| Formula | Symmetry | System | Functional | Remark | Heat of formation [eV atom⁻¹] | expt. |
|---|---|---|---|---|---|---|
| NiTiO3 | #155 | R32 configuration, 88% heteroatomic pairs | DFT (r2SCAN) | not the ground state | -2.48 | NiTiO3 (R-3): formation enthalpy = -1201 kJ/mol (298 K) |
| Cs3SbO4 | Imm2 | - | BEEF-vdW | - | -1.63 | - |